r2SCAN run on N on O's site in amorphous InGaZnO4 (cooled at 270 K/ps), charge +1, as N bonded to an O, with O bonded to In at 2.19 Å, In at 2.38 Å, and N bonded to Ga at 1.95 Å, Ga at 1.99 Å, In at 2.24 Å (remark: a learned potential made the glass) finished: O–N distance = 1.504 Å, highest harmonic LVM wavenumber of the defect in a rigid host = 778 cm-1, Bader charge on that O atom = -0.86 e, Bader charge on that N atom = -0.92 e
r²SCAN+rVV10 run on As2Se3 (space group C2/m), Pd_i finished: Bader charge of the Pd atom in charge state +2 = 0.19 e, Bader charge of the Pd atom in charge state 0 = -0.03 e
r²SCAN+rVV10 run on HfO2:Sc (Pca2₁, 6.25% cation-site substitution, 1.56% of O sites vacant for charge balance), (111) film at -2% biaxial strain, one quasi-random Hf30Sc2O63 cell, uniform polarization reversal with oxygen crossing the cation planes, through Pbcm finished: volume per cation site (TS) = 31.89 Å3, calculated band gap (at the transition state) = 3.5 eV
DD-r²SCAN run on rutile TiO2, Zn_Ti, net spin 1 μB at charge -1 and 0 μB at charge -2 (remark: one charge is never the lowest (negative U); depends on the cell's size; such values missed their lab check) finished: accepting-mode phonon energy ħΩ for charge state -1, along the -1/-2 configuration coordinate = 31 meV, Franck–Condon relaxation energy in charge state -2 after a vertical transition from charge state -1 = 1.46 eV, Huang–Rhys S of the final charge state -2 after a vertical transition at the geometry of charge state -1 = 37, accepting-mode phonon energy ħΩ for charge state -2, along the -1/-2 configuration coordinate = 36 meV, PL band width W(0 K) for electron capture by the -1 state = 0.56 eV
LDA on r²SCAN+rVV10 geometries run on polar Pca2_1 Hf0.5Zr0.5O2(001) slab between the (110) faces of two tungsten electrodes shorted together, 8 cation planes thick, ordered alloy, bcc W strained to fit the film, abrupt single-domain model, polarization counted from cubic fluorite, with 1/6 O removed for each outermost cation at its top interface, at the top electrode (remark: the same calculation in r2SCAN+rVV10 missed its lab check; includes any change in the interface's bonding) finished: electron barrier change ΔΦn upon polarization switching (away from the electrode minus toward it) = -0.34 eV
r2SCAN run on amorphous ternary oxide containing gallium and zinc in a mole ratio of 2 to 1, O atom (bonded to 2 Ga and 1 Zn; 2.55 Å from the defect) at an O vacancy (charge +2; the missing O was bonded to 3 Ga and 1 Zn; nearest metals Ga at 2.4 Å, Ga at 2.4 Å, Ga at 2.5 Å, Zn at 2.7 Å and Zn at 3.0 Å) (remark: such values missed their lab check; a learned potential made the glass; includes a lasting rearrangement of the glass; the sign means little, as η is near 1) finished: ¹⁷O quadrupolar coupling constant C_Q = -5.67 MHz, electric-field-gradient (EFG) asymmetry η = 0.93
r²SCAN+rVV10 run on GaN(0001), with NH2 on three in four of the top Ga atoms and NH3 on the rest, after replacing 8.6 NH2 per nm² by Cl, removal of one surface atom as GaCl3(g), 1.05 nm² cell (remark: not checked against measurements; an upper bound; the polar slab has an unscreened field) finished: E_removal (easiest site found, any ligands from the surface) = 4.91 eV
r²SCAN with semicore states run on amorphous ternary oxide containing indium and zinc in a mole ratio of 2 to 1, Zn atom (bonded to 4 O at 1.91 to 1.98 Å), defect-free, quenched sample 4 (remark: such values missed their lab check; a learned potential made the glass) finished: C_Q (e²qQ/h) of ⁶⁷Zn = -12.8 MHz
rev-vdW-DF2 run on amorphous SiO2 surface model (OH coverage = 4.1 nm⁻²), band of the Si-O stretch of OH bonded to Si (mixed with the motion of the slab's own bonds; the lower in wavenumber of 2 such; one mode per cell) at the reacting site before the step O-H* + O-MoOCl3* → (O)2MoOCl2* + HCl (earlier: MoOCl4 binds at O-H and loses Cl as HCl), 1.5 nm² cell (remark: not checked against measurements; one small patch, and a learned potential made the glass) finished: out-of-plane IR intensity per cell = 9.6 km/mol
LDA run on perovskite (SrZrO3)_8 containing 1 substitutional Cd at Sr positions, stress-free, space group Pm, pseudocubic axes a ≤ b ≤ c (remark: not checked against measurements; the cell is polar, so this may be a frozen ferroelectric's response; includes local shifts around the defects) finished: ionic contribution to the polarization based on formal charges = 2.8 μC/cm2
G0W0@ωB97X-D3(BJ)//ωB97X-D3(BJ) run on gaseous ZrF4(py), name: tetrafluoro(pyridine)zirconium (remark: not checked against measurements) finished: ionization energy of occupied level 1, counted from the highest, degenerate levels grouped = 10.7 eV, ionization energy of occupied level 2, counted from the highest, degenerate levels grouped = 11.5 eV, ionization energy of occupied level 3, counted from the highest, degenerate levels grouped = 12.0 eV, ionization energy of occupied level 4, counted from the highest, degenerate levels grouped = 13.8 eV, ionization energy of occupied level 5, counted from the highest, degenerate levels grouped = 14.0 eV, ionization energy of occupied level 6, counted from the highest, degenerate levels grouped = 14.1 eV
r²SCAN+rVV10 run on Hf0.5Zr0.5O2:Sr (Pca2₁, 6.25% cation-site substitution, 3.12% of O sites vacant for charge balance), clamped to the polar phase's (001) plane at -2% biaxial strain, in its own lowest orientation, one quasi-random Hf15Zr15Sr2O62 cell finished: effective coordination of Sr atoms = 6.1, mean interatomic distance from Sr to its bonded neighbors = 2.453 Å, effective coordination of Hf atoms = 6.6, mean interatomic distance from Hf to its bonded neighbors = 2.123 Å, effective coordination of Zr atoms = 6.4, mean interatomic distance from Zr to its bonded neighbors = 2.135 Å
r²SCAN+rVV10 run on hydroxylated (010) surface of β-Ga2O3, with terminal and bridging OH at 5.8 and 5.8 nm⁻² respectively, etch step *Ga + *OH + HI(g) → *Ga-I + H2O(g) (HI turning OH into H2O), 1.37 nm² cell finished: vibrational zero-point correction to ΔE_ads of the unreacted molecule = 0.03 eV, zero-point energy correction to the reaction energy from separated reactants to separated products = 0.05 eV
r²SCAN+rVV10 run on polar tetragonal (P4mm) BaTiO3(001) slab between the (001) faces of two short-circuited platinum electrodes, 17 cation planes thick, ending in BaO, fcc Pt strained to fit the film, abrupt single-domain model, with Sr in place of all the outermost cations at its top interface, polarized away from the top interface, at the interface that the polarization points away from (remark: not checked against measurements) finished: interlayer spacing between the last cation layer of the film and the first electrode layer = 2.65 Å, buckling of the first electrode layer = 0.42 Å, Bader charge per unit area of the electrode half nearer the interface = -0.12 e/nm², mean Bader charge q_Bader of the film's outermost O = -1.18 e, maximum height of the film's O atoms above its outermost cation plane = 0.38 Å
TASK run on O vacancy with added N near the interface of orthorhombic HfO2(100) on amorphous SiO2, 0.3 Å into the orthorhombic HfO2 from interface 1 (remark: one site in one model; shallow levels aren't counted; the defect moves or rebonds away from this site; includes a wider rearrangement of the stack; a more oxidized form may be more stable) finished: favoured charge state with the Fermi level at the valence band edge of orthorhombic HfO2 = 5 e, lowest-energy charge state with the Fermi level at the conduction-band minimum of orthorhombic HfO2 = -1 e
PBEsol run on Ag substituting for Rh at the Σ5 (310)[001] symmetric tilt grain boundary in RhAl with the CsCl structure, one solute atom per 0.84 nm² (remark: not checked against measurements) finished: E_seg at the most stable segregation site, relative to a substitutional site in bulk RhAl (negative if bound) = -1.37 eV
HSE06 run on monoclinic ZrO2 (space group P2_1/c), F_O–Y_Zr complex, charge -1, spin 1/2, on the O site with 3 Zr at a mean 2.09 Å, about C1 symmetry, nucleus: Zr with 7 O at 2.08 to 2.26 Å, 3.24 Å from the atom with the most spin (remark: hardly checked against measurements for such a metal; much of the isotropic part may be the PAW potential's error; the isotropic part is numerically unsure by about 3 MHz; the orbital term is left out, and may be large; the isotropic part lacks core polarization) finished: ⁹¹Zr hyperfine interaction tensor eigenvalue closest to zero = 17.7 MHz, intermediate-magnitude principal value of the ⁹¹Zr hyperfine tensor = 35.3 MHz, zirconium-91 principal hyperfine coupling (largest in magnitude) = 39.7 MHz
PBEsol ΔSCF on r²SCAN+rVV10 geometries run on OH-terminated m-HfO2(-111) (terminal OH: 2.3 nm⁻², bridging OH: 2.3 nm⁻²), surface O atom (bonded to 2 Hf, and to C of the adsorbate; 0.8 Å below the adsorbate-free surface's top heavy atom) beside intact adsorbed C2H2, coverage 0.76 per nm² (remark: its lab check passed, but had no case like this; a bond of the surface opens) finished: O 1s binding energy (referenced to the vacuum level of the adsorbate-free surface, calibrated to one measured line) = 536.81 eV, O 1s chemical shift referenced to the substrate's own O 1s line = 1.46 eV
DD-PBE0 on r²SCAN geometries run on amorphous ZnSnO3 with one added Ru atom, charge +4, Fermi level at mid-gap, mean over cells' lowest sites (remark: not checked against measurements; a learned potential made the glass; charge or spin leaves the guest in some cells; an electronic state is unsure; this method may prefer other sites) finished: solution energy relative to an isolated Ru atom = -7.01 eV
rev-vdW-DF2 run on O-precovered Mo(110) (10.7 O per nm²) with adsorbed CH2CH2I, 1.12 nm² cell (remark: the layer rearranges into a higher form than its reference, and a lower one may exist; the layer has a lower arrangement that the search missed) finished: d(C_ads–Mo_surf), shortest = 2.27 Å, d(I_ads–Mo_surf), shortest = 2.85 Å, longest C–H bond in the adsorbed species = 1.12 Å, intra-adsorbate C–C bond length = 1.51 Å, C–I bond distance in the adsorbate = 2.21 Å
LC-ωPBE-D3(BJ)/SMD//B3LYP-D4 run on the aqueous cleavage of the Si-C bond of Si(OH)3-C6H5 (a cluster model of a low-k film, as made or after a plasma) by F⁻, 3 further explicit waters, etchant at 1 mol/L, associative path (remark: this method missed its lab check) finished: Gibbs free energy of the reactant complex relative to the separated reactants at 25 °C = 23.6 kJ mol⁻¹, free energy of the Si–F bond-forming transition state TS1 relative to the isolated reactants at 25 °C = 53.4 kJ mol⁻¹, Gibbs free energy change for forming the intermediate adduct from the separated reactants at 25 °C = 40.3 kJ mol⁻¹, Gibbs free energy of TS2 (Si–C bond cleavage with 2 H transfers) relative to the separated reactants at 25 °C = 150.2 kJ mol⁻¹, G_rel of the product complex (25 °C, reference: infinitely separated reactants) = -60.4 kJ mol⁻¹
DD-PBE0 on HSE06 geometries run on zinc-blende Si0.5Ge0.5, Cd_Si, an ordered alloy, charge -1, spin 1/2, about Cs symmetry, nucleus: Ge with 4 Si at 2.39 to 2.40 Å, 3.79 Å from the atom with the most spin (remark: sensitive to the k-mesh) finished: spin-up minus spin-down electron count in the atom's Voronoi cell = 0.028 electrons
HSE06 on r²SCAN geometries run on amorphous ternary oxide containing indium and zinc in a mole ratio of 5 to 1, O atom (bonded to 3 In; 2.96 Å from the defect) at an O vacancy (charge 0; the missing O was bonded to 3 In; nearest metals In at 1.6 Å, In at 1.9 Å, In at 2.1 Å, In at 3.6 Å and In at 3.6 Å) (remark: such values missed their lab check; a learned potential made the glass) finished: ¹⁷O quadrupolar coupling constant C_Q = 5.88 MHz
HSE06-D3(BJ)//r²SCAN+rVV10 run on clean Si(001)-2×1, reaction Al(CH3)3(g) → Al(CH3)2* + CH3* (dissociative adsorption; the two halves go to neighbouring atoms of two dimers in one row) at whichever two nearby dimer atoms give the lowest path (bare Si and bare Si), 2.36 nm² cell (remark: its k-points omit Γ, so the gap may be too wide) finished: calculated band gap of the thin slab before the reaction step (surface states included) = 0.94 eV, position of the slab's highest filled level on the vacuum scale prior to the reaction step = -5.50 eV, lowest unoccupied energy level of the starting slab with respect to vacuum = -4.56 eV
r2SCAN run on a-In–Ga–Zn–O with cation ratio In:Ga:Zn = 2:3:1, Ga atom (bonded to 4 O; to 5 O without the defect; 3.01 Å from the defect) at an O vacancy (charge +2; the missing O was bonded to 1 In and 2 Ga; nearest metals Ga at 2.0 Å, In at 2.0 Å, Ga at 3.0 Å, Ga at 3.1 Å and Ga at 3.5 Å) (remark: not checked against measurements; a learned potential made the glass; without the cell's charged background, about 0.2 eV higher per unit of positive charge; with the core hole its sign may differ) finished: initial-state Ga 1s core-level shift (CLS) from the mean Ga binding energy in the defect-free film = 0.37 eV, Ga 1s BE shift (initial state only, same atom, defective minus pristine) = 0.10 eV
r²SCAN+rVV10 run on In0.5Ga0.5As (110) surface, bare before adsorption, with 4.1 × 10¹⁴ Cl atoms/cm² adsorbed, 1.46 nm² cell (remark: a rebuilt layer, which a real surface needn't reach; the alloy is an ordered stand-in) finished: avg. Bader partial charge prior to modification, surface In binding 1 added Cl = 0.77 e, mean Bader charge of surface In bonded to 1 added Cl, after modification = 0.99 e, avg. In-As back bond length, surface before modification, intact bonds, surface In with 1 added Cl = 2.618 Å, average length of the unbroken In–As back bonds after surface modification, for surface In atoms with 1 added Cl attached = 2.608 Å
r2SCAN run on a-In–Ga–Zn–O with cation ratio In:Ga:Zn = 1:4:1, O atom (bonded to 1 In and 2 Ga; 3.27 Å from the defect) at an O vacancy (charge +2; the missing O was bonded to 3 Ga; nearest metals Ga at 2.4 Å, Ga at 2.7 Å, Ga at 2.9 Å, Ga at 3.3 Å and Ga at 3.5 Å) (remark: such values missed their lab check; a learned potential made the glass) finished: ¹⁷O quadrupolar coupling constant C_Q = 5.35 MHz, electric-field-gradient (EFG) asymmetry η = 0.47
PBEsol run on Y,Gd-codoped polar orthorhombic (Pca2_1) ZrO2 with Y on 3.12% and Gd on 3.12% of the cation sites and compensating vacancies on 1.56% of the O sites, stress-free, one quasi-random Zr30YGdO63 cell, single domain, axis 1 the long one and 3 along the polarization as counted from fluorite (remark: not checked against measurements) finished: piezoelectric charge constant d33 = -2.6 pm/V, piezoelectric charge constant d31 = -1.2 pm/V, piezoelectric charge constant d32 = -3.4 pm/V, piezoelectric charge constant d15 = -2.6 pm/V, piezoelectric charge constant d24 = 9.7 pm/V, effective piezoelectric coefficient d33,f of a clamped film along c = -4.13 pm/V
r²SCAN+rVV10 run on α-AlF3(11-20), ligand transfer F* + B(CH3)3 → CH3* + BF(CH3)2, which hands CH3 to a top Al atom (originally bonded to 5 F), 1.39 nm² cell (remark: not checked against measurements) finished: E_ads before reaction (negative = bound) = -0.75 eV, overall reaction energy, separated reactants to separated products = 0.23 eV, energy change from the separated reactants to the products as adsorbed, desorption not included = -0.52 eV, energy of the desorbed gaseous product relative to its adsorbed state = 0.75 eV
r2SCAN run on Mo segregant at the Al-terminated Ir(111)/α-Al2O3(0001) coincidence interface, one solute atom per 0.77 nm², matched at 3:1 surface cells, rotated by 30°, Al2O3 strained by -1.1% and -1.1% (remark: not checked against measurements; an idealized interface, with no sites tried inside the Al2O3; the cell's two interfaces act on each other across the thin layer) finished: solute binding energy at the most stable site relative to a substitutional site in bulk Ir, negative if bound = -0.37 eV
ωB97M-V/SMD//B3LYP-D4 run on Ge-O bond-breaking reaction in wet etching of Ge silicate by aqueous H3PO4 (cluster model GeF3-OSi(OH)3), 3 further explicit waters, etchant at 1 mol/L, associative path (remark: this method missed its lab check; the change with temperature is unreliable) finished: Gibbs free energy barrier at 80 °C (largest rise from the reactants or any preceding minimum) = 55.3 kJ mol⁻¹, decadic logarithm of the Eyring–Polanyi rate per bond in s⁻¹ at 80 °C with etchant at 1 mol dm⁻³ = 4.7, Gibbs free energy barrier at 160 °C (largest rise from the reactants or any preceding minimum) = 56.8 kJ mol⁻¹, decadic logarithm of the Eyring–Polanyi rate per bond in s⁻¹ at 160 °C with etchant at 1 mol dm⁻³ = 6.1
r²SCAN+rVV10//rev-vdW-DF2 run on an adlayer of CN on Al-terminated Ni2Al3(10-11), 1.21 nm² cell (remark: not checked against measurements; the surface itself rearranges; may be far too high, as forms that rebuild the surface were set aside) finished: integral formation energy per adsorbate at 10.8 nm⁻² coverage, vs. CH4(g), NH3(g) and H2(g) = 2.86 eV